Simulation summary

## orthorhombic Nb2MoAl9 in Fmmm
PET-OMat-S (machine-learned potential) results
remark: doubtful: the cell and its end members may not have kept one structure
E_mix (ref. NbAl3 and MoAl3, both I4/mmm): -8.578 meV/atom